Q: What does RPBE//rev-vdW-DF2 give for Ni(tmeda)Cl2* + B* → Ni(tmeda)Cl* + BCl* over Ni(111) (tmeda: tetramethylethylenediamine) (remark: the path may rise further; only an estimate, as no saddle converged)?
A: The activation barrier from the separately adsorbed reactants is 0.46 eV.